Computed values

Formula & System & Method & Remark & Result \\
\hline
(0001)-oriented α-Al$_2$O$_3$ with its surface hydroxylated to 15.3 bridging OH per nm² & Al atom (in CH3Al; bonded to C, and to 3 O of the surface) of the adsorbed product of the step O-H* + O-AlMe2* → (O)2AlMe* + CH4 (earlier: AlMe3 monomer binds at O-H and loses Me as CH4), at a coverage of 0.73/nm² & HSE06 ΔSCF on r²SCAN+rVV10 geometries & its lab check passed, but had no case like this; the product may have lower forms & Al 2p3/2 core-level shift with respect to the substrate line -0.09 eV \\
bare AlN(10-10) & surface Al atom (bonded to 3 N, and to Cl of the adsorbate; 0.1 Å below the adsorbate-free surface's top heavy atom) beside reacted SiH2Cl2 (split into ClH2Si (on Al and N) and Cl (on Al)), coverage 1.08 per nm² & HSE06 ΔSCF on r²SCAN+rVV10 geometries & its lab check passed, but had no case like this; other products may be lower & Al 2p3/2 core-level shift with respect to the substrate line 0.50 eV \\
amorphous SiO$_2$ bearing 4.1 OH groups per square nanometer & Al atom (in AlCl2; bonded to 2 Cl, and to 2 O of the surface) of the adsorbed product of the step O-H* + AlCl3 → O-AlCl2* + HCl, at a coverage of 0.69/nm² & r²SCAN ΔSCF on r²SCAN+rVV10 geometries & not checked against measurements; one small patch, and a learned potential made the glass; the surface is metastable, as it has a lower form; the product may have lower forms & Al 2p3/2 chemical shift referenced to the aluminum atom bonded to 3 Cl in the free AlCl$_3$ molecule -1.81 eV; initial-state contribution to the aluminum 2p3/2 chemical shift from aluminum with 3 bonded chlorine neighbours in AlCl$_3$ vapour -1.23 eV; screening term in ΔE$_B$(Al 2p3/2) relative to Al bound to 3 Cl in AlCl$_3$(g) -0.58 eV \\
bare RuAl(110) & surface Al atom (bonded to 6 Ru and 3 Al, and to O of the adsorbate; level with the adsorbate-free surface's top heavy atom) beside intact adsorbed OH, coverage 1.00 per nm² & r²SCAN ΔSCF on r²SCAN+rVV10 geometries & its lab check passed, but had no case like this & Al 2p3/2 core-level shift with respect to the substrate line 0.70 eV; ΔBE_initial(Al 2p3/2) vs. substrate peak 0.67 eV; final-state (screening) contribution to the Al 2p3/2 binding energy shift from the substrate line 0.03 eV \\
clean NiAl(110) slab & surface Al atom (bonded to 2 Ni and Al, and to 2 F and Cl of the adsorbate; 1.5 Å above the adsorbate-free surface's top heavy atom) beside reacted ClF3 (split into Cl (on Al and Ni) and 3 × F (on Al)), at a coverage of 1.08/nm² & RPBE ΔSCF on r²SCAN+rVV10 geometries & its lab check passed, but had no case like this; other products may be lower & Al 2p3/2 core-level shift with respect to the substrate line 1.14 eV \\